According to r²SCAN ΔSCF on r²SCAN+rVV10 geometries, an Al atom (in AlBr; bonded to Br, and to 3 O of the surface) of the adsorbed product of the step O-H* + O-AlBr2* → (O)2AlBr* + HBr (earlier: AlBr3 monomer binds at O-H and loses Br as HBr) on hydroxylated α-Al2O3(0001), with 15.3 bridging OH per nm² (coverage 0.73 per nm²) (remark: its lab check passed, but had no case like this; the product may have lower forms) has an Al 2p3/2 binding energy shift relative to the substrate peak of 0.36 eV, an Al 2p3/2 CLS in the initial-state approximation, relative to the substrate peak of 0.12 eV and a final-state contribution to the Al 2p3/2 core-level shift relative to the substrate peak of 0.24 eV.